Calculated properties

Task: estimate the transition-state theory with Eckart tunneling on ωB97M-V//ωB97X-D3(BJ) (ωB97X-V for some structures) result for the homogeneous gas-phase protolytic reaction between WHBr4 and H2 producing WH2Br3 and HBr (remark: this method missed its lab check on rates; strong spin-orbit coupling is left out).
Answer: log10 of the ratio of reaction rate to collision rate at 100 °C in the high-pressure limit -15.2, log10 of the ratio of reaction rate to collision rate at 200 °C in the high-pressure limit -12.7, log10 of the ratio of reaction rate to collision rate at 300 °C in the high-pressure limit -11.0 and log10 of the ratio of reaction rate to collision rate at 400 °C in the high-pressure limit -9.8